formula & space group & system & method & strain component in the direction normal to (0001) [%] \\
\hline
trigonal Se & P3$_2$21 & biaxially strained by -1% in the (0001) plane & PBE+D3(BJ) & 0.583 \\